DFT results

Formula; Symmetry; System; Functional; Result
In2GeTe; I-42d; (110) surface, 4.5 Å film; HSE06; "average nearest-neighbour interatomic distance 2.684 Å; film thickness t from the outermost nuclear positions 3.285 Å; minimum nearest-neighbour distance 2.638 Å"
BaPtZn; P63/mmc; (11-20) slab, film thickness 6.6 Å; r2SCAN; "average nearest-neighbour interatomic distance 2.754 Å; film thickness t from the outermost nuclear positions 4.477 Å; minimum nearest-neighbour distance 2.429 Å"
Ga2SSeTe; Cm; (010) slab, film thickness 5.8 Å; HSE06; "average nearest-neighbour interatomic distance 2.308 Å; film thickness t from the outermost nuclear positions 6.427 Å; minimum nearest-neighbour distance 2.180 Å"
WRh2Cu; -; (100) surface slab, approximately 8 Å in thickness, {110}-oriented in the parent tetragonal frame, cobalt in place of the outermost copper; PBEsol; "average nearest-neighbour interatomic distance 2.514 Å; geometric thickness (center to center of the outermost atoms) 5.827 Å; nearest-neighbour separation between a substitutional atom and the host film 2.482 Å"